Computed values

HSE06 on r²SCAN geometries gives a Ga atom (bonded to 4 O at 1.80 to 1.90 Å) (the lower in coupling of 2 such) in amorphous InGaZnO4 (cooled at 270 K/ps) (defect-free, quenched sample 7) (remark: such values missed their lab check; a learned potential made the glass) a C_Q (e²qQ/h) of ⁷¹Ga of -17.8 MHz.